DFT results

transition-state theory on HSE06-D3(BJ)//r²SCAN+rVV10 gives the etch step (*O)2SiF2 + HF(g) + NH3(g) → (*O)SiF3 + *OH + NH3(g) (HF breaking the Si-O back bond, with NH3 as the proton's relay; once the site has reacted with 1 HF) on amorphous SiO2 with 4.1 OH per nm² (at a site where one Si atom starts bonded to F at 1.57, F at 1.57, O at 1.61, O at 1.61 Å, 1.45 nm² cell) (remark: r2SCAN+rVV10 missed its lab check on barriers; one patch of a glass that a learned potential made; one site of one small amorphous model; the products lie above the transition state; the surface is metastable, as it has a lower form) a lg(k/s⁻¹) at 25 °C, reactant already adsorbed of 0.7, a lg(k/s⁻¹) at 250 °C, reactant already adsorbed of 6.0 and a lg(k/s⁻¹) at 600 °C, reactant already adsorbed of 8.8. transition-state theory on HSE06-D3(BJ)//r²SCAN+rVV10 with a ωB97M-V cluster correction gives the etch step (*N)2(*NH)SiH + HF(g) + NH3(g) → (*N)(*NH)SiHF + *NH + NH3(g) (HF breaking the Si-N back bond (to *N), with NH3 as the proton's relay) on β-Si$_3$N$_4$(0001) with 6.0 Si-H and 6.0 NH per nm² (periodic slab with a lateral area of 1.50 nm²) (remark: r2SCAN+rVV10 missed its lab check on barriers) a log10 of the rate constant in s⁻¹ for passage from the adsorbed state through the TS at 25 °C of -8.3, a log10 of the rate constant in s⁻¹ for passage from the adsorbed state through the TS at 250 °C of -0.1 and a log10 of the rate constant in s⁻¹ for passage from the adsorbed state through the TS at 600 °C of 4.2.